Calculated properties

When As2BaBeSr (space group Cm) is calculated with DFT-HSE06, the energy of mixing from Sr2BeAs2 and Ba2BeAs2 in the Cmc21 structure is 9.686 meV/atom.